At the r²SCAN level, RuFe₂Mn₂ in C2/m shows a Mn-3d N(E_F) per eV per Mn atom of 0.36, a Fe-3d N(E_F) per eV per Fe atom of 0.50 and a Ru-4d N(E_F) per eV per Ru atom of 0.72. At the r²SCAN level, Ni₂ScLaSi₄ in Amm2 shows a La-5d N(E_F) per eV per La atom of 0.45, a La-4f N(E_F) per eV per La atom of 0.080, a Sc-3d N(E_F) per eV per Sc atom of 0.58, a Ni-3d N(E_F) per eV per Ni atom of 0.33 and a Si-3p N(E_F) per eV per Si atom of 0.20. According to r²SCAN, Ga₃AgCu₄Ca₂ in P-4m2 has a Ca-3d N(E_F) per eV per Ca atom of 0.42, a Cu-3d N(E_F) per eV per Cu atom of 0.12, an Ag-4d N(E_F) per eV per Ag atom of 0.058, a Ga-4s N(E_F) per eV per Ga atom of 0.061 and a Ga-4p N(E_F) per eV per Ga atom of 0.71. At the r²SCAN level, In₃Mg₅ in Cmmm shows an In-5s N(E_F) per eV per In atom of 0.085 and an In-5p N(E_F) per eV per In atom of 0.53. At the r²SCAN level, PdMg₄Ca in Pmma shows a Ca-3d N(E_F) per eV per Ca atom of 0.71 and a Pd-4d N(E_F) per eV per Pd atom of 0.096. According to r²SCAN, PbTlPdBa in Cmc2₁ has a Ba-5d N(E_F) per eV per Ba atom of 0.36, a Pd-4d N(E_F) per eV per Pd atom of 0.23, a Tl-6s N(E_F) per eV per Tl atom of 0.076, a Tl-6p N(E_F) per eV per Tl atom of 0.40, a Pb-6s N(E_F) per eV per Pb atom of 0.049 and a Pb-6p N(E_F) per eV per Pb atom of 0.60. At the r²SCAN level, NiTi₂As in P2₁/m shows a Ti-3d N(E_F) per eV per Ti atom of 1.00, a Ni-3d N(E_F) per eV per Ni atom of 0.43, an As-4s N(E_F) per eV per As atom of 0.007 and an As-4p N(E_F) per eV per As atom of 0.068. According to r2SCAN+rVV10, Y₆Sb₅Te in C2/m has an Y-4d N(E_F) per eV per Y atom of 0.31, a Sb-5s N(E_F) per eV per Sb atom of 0.001, a Sb-5p N(E_F) per eV per Sb atom of 0.059, a Te-5s N(E_F) per eV per Te atom of 0.001 and a Te-5p N(E_F) per eV per Te atom of 0.042. At the r²SCAN level, AuCeGe in P6₃/mmc shows a Ce-5d N(E_F) per eV per Ce atom of 0.34, a Ce-4f N(E_F) per eV per Ce atom of 0.11, an Au-5d N(E_F) per eV per Au atom of 0.020, a Ge-4s N(E_F) per eV per Ge atom of 0.003 and a Ge-4p N(E_F) per eV per Ge atom of 0.060. According to r2SCAN+U+rVV10, Co₂PbRbBr₈ in R-3 has a Pb-6s N(E_F) per eV per Pb atom of 0.71, a Pb-6p N(E_F) per eV per Pb atom of 0.006, a Co-3d N(E_F) per eV per Co atom of 0.41 and a Br-4p N(E_F) per eV per Br atom of 0.72. At the r²SCAN level, Zn₉Ni₂Ca₃ in Immm shows a Ca-3d N(E_F) per eV per Ca atom of 0.54, a Ni-3d N(E_F) per eV per Ni atom of 0.59 and a Zn-3d N(E_F) per eV per Zn atom of 0.008. At the r²SCAN level, Co₂Hf₂Sc₃ in C2/m shows a Sc-3d N(E_F) per eV per Sc atom of 0.58, a Hf-5d N(E_F) per eV per Hf atom of 0.99 and a Co-3d N(E_F) per eV per Co atom of 0.32.